Calculated properties

| compound | theory | result |
|---|---|---|
| WC on 2.2 nm HfO2 and 0.75 nm SiO2, oxygen plane with 1 C and 2 N | drift-diffusion with the PBEsol/HSE06 barrier | V_th 0.182 V; channel sheet charge density 7.13 10¹²/cm² |
| TiC on a 1.8 nm/0.7 nm HfO2/SiO2 gate dielectric (3 O-plane C, 4 contact-plane Ta) | PBE | V_th 0.205 V; log₁₀ J_g -3.47 A/cm²; channel sheet charge density 7.59 10¹²/cm²; effective work function 4.41 eV; work per unit area to separate the interface into two free surfaces 8.01 J/m2 |
| MoC on 1.2 nm HfO2 and 0.4 nm SiO2, cap plane with 2 Al | LDA | V_th -0.00156 V; log₁₀ J_g 1.72 A/cm²; effective work function 4.18 eV; work per unit area to separate the interface into two free surfaces 6.12 J/m2 |
| MOS structure with HfN gate, 2.5 nm HfO2 dielectric and 0.4 nm SiO2 interlayer (2 Al in the capping plane, 2 N in the O plane) | drift-diffusion with the PBEsol/HSE06 barrier | V_th 0.921 V |
| MOS structure with TiN gate, 1.8 nm HfO2 dielectric and 0.7 nm SiO2 interlayer (1 Ti in the capping plane, 1 N in the O plane) | LDA | V_th -0.0322 V; log₁₀ J_g -2.47 A/cm²; channel sheet charge density 11.7 10¹²/cm²; effective work function 4.17 eV; work per unit area to separate the interface into two free surfaces 5.83 J/m2 |
| ZrN/HfO2 (2.3 nm)/SiO2 (0.7 nm) stack with 1 Ti and 1 Zr in the cap plane, 3 vacancies in the oxygen plane, 4 vacancies in the contact plane and 3 O in the second plane | LDA | V_th -0.0362 V; log₁₀ J_g -4.54 A/cm²; effective work function 4.18 eV; work per unit area to separate the interface into two free surfaces 6.43 J/m2 |
| TaC on a 1.8 nm/0.5 nm HfO2/SiO2 gate dielectric (3 O-plane N, 4 contact-plane Hf) | PBE | V_th -0.327 V; log₁₀ J_g -0.187 A/cm²; channel sheet charge density 20.3 10¹²/cm²; effective work function 3.87 eV; work per unit area to separate the interface into two free surfaces 7.61 J/m2 |
| VN/HfO2 (2.1 nm)/SiO2 (0.7 nm) stack with 2 Al and 1 Zr in the cap plane, 3 vacancies in the oxygen plane, 4 vacancies in the contact plane and 1 O in the second plane | PBE | V_th 0.435 V; log₁₀ J_g -5.98 A/cm²; channel sheet charge density 3.62 10¹²/cm²; effective work function 4.64 eV; work per unit area to separate the interface into two free surfaces 6.03 J/m2 |